Task: estimate the PET-OMat-S (machine-learned potential) result for W3Si2 (P4/mbm) (-1% biaxial strain in the (001) plane).
Answer: energy relative to the unstrained cell 2.018 meV/atom and mean in-plane stress, positive in tension -2.384 GPa

Task: estimate the DFT-r2SCAN result for KBaSrO6At (F-43m).
Answer: lowest optical phonon at the zone centre (negative if imaginary) -171.3 cm⁻¹

Q: What does DFT-r2SCAN give for RbFeSe2 (C2/c)?
A: The net moment is 0.00 μB per atom.

Q: What does DFT (LDA) give for a 2D slab of ordered GaTe0.5Se0.5?
A: The mean in-plane Young's modulus of the sheet is 67.17 N/m.

Q: What does vdW-DF-cx give for CaLa2TiP4 (P2/m) (remark: doubtful: it includes the strain energy of another functional's geometry)?
A: The energy of formation is -1.27 eV per atom.

Q: What does DFT-r2SCAN give for Mo2CrRuN4 (P-3m1)?
A: The energy of formation is -0.24 eV per atom.

Q: What does DFT-PBEsol give for TaTiW4 (C2/m) (-1.6% uniaxial strain along [010])?
A: The volume is 15.8 Å³ per atom.

Q: What does DD-RSH-CAM give for ordered Sc2Te0.5Se2.5 (C2)?
A: The theoretical smallest direct gap is 1.972 eV.